First-principles data

According to r²SCAN, Cs2RbPa2O7 (I4/mmm) has an interband imaginary permittivity ε″ at 3 eV of 0.02 and an interband imaginary permittivity ε″ at 5 eV of 2.5.
At the r²SCAN+rVV10 shifted to the HSE06 gap level, C<sub>16</sub>H<sub>28</sub>N<sub>2</sub>O<sub>4</sub> (#2) shows a lowest photon energy with direct absorption coefficient α<sub>dir</sub> ≥ 1 μm⁻¹ of 4.49 eV, a calculated onset energy in excess of the band gap E<sub>g</sub> of 0.00 eV, a lowest photon energy with direct absorption coefficient α<sub>dir</sub> ≥ 10 μm⁻¹ of 4.50 eV, an α<sub>direct</sub> at λ = 589 nm of 0.00 per μm and an ideal PCE at 0.5 μm absorber thickness (direct transitions only) of 0.0 %.
At the r²SCAN level, La<sub>10</sub>Sn<sub>3</sub>Sb<sub>3</sub> (#189) shows a net spin moment with SOC of 6.34 μB per formula unit.
At the r²SCAN+rVV10 level, Cd<sub>4</sub>MnTe<sub>4</sub>Se (#82) shows a m*<sub>DOS</sub> (electrons) of 0.15 m_e, an effective conduction band density of states (300 K) of 1.4e+18 cm⁻³, a splitting between the lowest CB and the next like-spin CB of 0.76 eV, a hole effective mass m<sub>h</sub>* of 0.98 m_e, a m*<sub>DOS</sub>,h of 2.4 m_e and an effective valence band density of states (300 K) of 9.3e+19 cm⁻³.
At the r²SCAN level, LaPt<sub>2</sub>Zn<sub>4</sub> (#136) shows a mean Bader charge on lanthanum atoms of 1.63 e, a mean Bader charge on platinum atoms of -1.35 e and a mean Bader charge on zinc atoms of 0.27 e.
According to r²SCAN+rVV10, K3AlS3 (C2/m) has a mean Bader charge on potassium atoms of 0.81 e, a mean Bader charge on aluminum atoms of 2.33 e and a mean Bader charge on sulfur atoms of -1.59 e.
According to r²SCAN, Ta<sub>2</sub>Ru<sub>3</sub>Zn (#123) has an electronic density of states at the Fermi level N(E<sub>F</sub>) of 0.27 per eV per atom.
According to r²SCAN+rVV10 shifted to the HSE06 gap, C<sub>8</sub>H<sub>6</sub>N<sub>2</sub> (#19) has a lowest photon energy with direct absorption coefficient α<sub>dir</sub> ≥ 1 μm⁻¹ of 3.71 eV, a calculated onset energy in excess of the band gap E<sub>g</sub> of 0.10 eV, a lowest photon energy with direct absorption coefficient α<sub>dir</sub> ≥ 10 μm⁻¹ of 3.89 eV, an α<sub>direct</sub> at λ = 589 nm of 0.00 per μm and an ideal PCE at 0.5 μm absorber thickness (direct transitions only) of 0.5 %.
According to r²SCAN+rVV10, Rb<sub>2</sub>Pu<sub>2</sub>ZrSe<sub>6</sub> (#12) has a net magnetization of 0.91 μB per atom.
According to HSE06, PbInSeI (#160) has a calculated energy band gap of 0.75 eV.
At the r²SCAN+rVV10 level, H<sub>10</sub>B<sub>2</sub>N<sub>2</sub> (#7) shows a calculated energy band gap of 6.53 eV.
At the HSE06 level, CuCo<sub>2</sub>Cl<sub>6</sub> (#15) shows a highest Co on-site moment magnitude within atom-centered spheres of 2.59 Bohr magnetons, a highest Cu on-site moment magnitude within atom-centered spheres of 0.67 Bohr magnetons and a highest Cl on-site moment magnitude within atom-centered spheres of 0.10 Bohr magnetons.